Crystal & Space group & Case & Theory & Remark & Short-wavelength limit of anomalous group-velocity dispersion in a waveguide [nm] \\
\hline
SnSeS & R3m, No. 160 & - & MPB, on r2SCAN with the gap of HSE06 & the shortest wavelength that was tried & 1094 \\
LaB₃O₆ & Cc, No. 9 & - & MPB, on r2SCAN with the gap of HSE06 & - & 471 \\
La₂ZrS₅ & Pnma, No. 62 & gap: G0W0 & MPB, on r2SCAN+rVV10 with the gap of G0W0@r2SCAN & - & 698 \\
Hf4TiSn3O16 & P1 & - & MPB, on r2SCAN with the gap of HSE06 & - & 578 \\
Be₂Ga₂SnO₇ & Cmc2₁, No. 36 & gap: own & MPB, on r2SCAN with the gap of HSE06 & - & 654 \\
α-quartz SiO2 & P3221 & - & MPB, on r2SCAN with the gap of HSE06 & - & 713 \\
Be2SiC2 & P63mc & - & MPB, on r2SCAN with the gap of HSE06 & the shortest wavelength that was tried & 1137 \\
ThS₂ & P3̄m1, No. 164 & - & MPB, on r2SCAN with the gap of HSE06 & - & 671 \\